Computed values

We ran DFT-HSE06 on Y on Mo's site beside a vacancy of Te in free-standing monolayer 2H-MoTe2 (remark: not checked against measurements) and found that its association energy (energy cost of separating the pair) for neutral defects is 0.94 eV.